Computed values

| crystal | space group | theory | field gradient Vzz (Ir) [×10²¹ V/m²] | field gradient's asymmetry (Ir) |
|---|---|---|---|---|
| cobalt iridium niobium selenide Co2IrNb4Se12 | #12 | r2SCAN+rVV10 | 30.7 | 0.53 |